Computed values

| compound | symmetry | system | theory | remark | result |
|---|---|---|---|---|---|
| ordered Ga₀.₅Al₀.₅N | R3m, No. 160 | +4.5% shear strain between [11-20] and [1-100] | PBEsol | - | lowest optical phonon at the zone centre (negative if imaginary) 173.4 cm⁻¹ |
| ordered InGa₀.₅Al₀.₅O₃ | P6̄m2, No. 187 | - | LDA | - | mean electron mass 0.24 electron masses |
| ordered CuGa₀.₅In₀.₅Se₂ | I4̄, No. 82 | +2.4% biaxial strain in the (001) plane, other dimensions held | PBEsol | doubtful | energy relative to the unstrained cell 11.04 meV/atom |
| ordered NbMoSe₃.₅Te₀.₅ | Pm, No. 6 | - | HSE06 | - | calculated band gap 0.00 eV |